Simulation summary

orthorhombic Ba₂SiO₄ (Pnma) by DFT (r2SCAN) => −ΔE_rxn with H2O(s) 0.05 eV per molecule, first-step gravimetric water uptake from ice, relative to the starting solid 19.6 %